Calculated properties

Q: What does rev-vdW-DF2 give for Pt/NiAl(110) (single adatom, bare surface) (remark: the same calculation in r2SCAN+rVV10 missed its lab check on barriers)?
A: The hopping diffusion barrier in the easiest direction is 0.487 eV.

Q: What does binary-encounter-Bethe (BEB) theory on G0W0 levels//ωB97X-D3(BJ) give for gaseous FeOF2 (name: difluorooxoiron) (remark: not checked against measurements)?
A: The total electron-impact ionization cross section at 200 eV is 6.63 Å², the total electron-impact ionization cross section at 500 eV is 4.52 Å² and the total electron-impact ionization cross section at 1000 eV is 2.93 Å².

Task: estimate the rev-vdW-DF2 result for Al(C2H5)3* on Al/Sc-terminated Al3Sc(111) precovered with 3.4 N(CH3)2/nm² (lateral cell area: 1.16 nm²).
Answer: net Bader charge on the adsorbate -0.02 e, work function change on adsorption 0.08 eV and highest harmonic wavenumber of the adsorbate 2979 cm-1

Task: estimate the ωB97M-V/SMD//B3LYP-D4 with 12 explicit outer waters and a learned potential's vibrations result for the aqueous conversion of [Au(C2H3N3)2(H2O)2]³⁺ (square planar, singlet, ligand bound by 2 ring N, protonated at ring N ×2) to [Au(C2H3N3)(C2H4N3)(OH)(H2O)]³⁺ (square planar, singlet, ligand bound by 2 ring N, protonated at ring N ×3) (balanced by liquid water; ligand, in any protonation state: 1,2,4-triazole) (remark: not checked against measurements; unsure by about 10 kJ/mol).
Answer: standard Gibbs energy change at 25 °C 34.0 kJ/mol